First-principles data

compound	space group	method	remark	energy of mixing from In2Al8P5Sb5 and In2Al8P5As5 in the Cm structure [meV/atom]
In2Al8P5Sb2As3	Cm	revPBE	doubtful: it includes the strain energy of another functional's geometry	7.803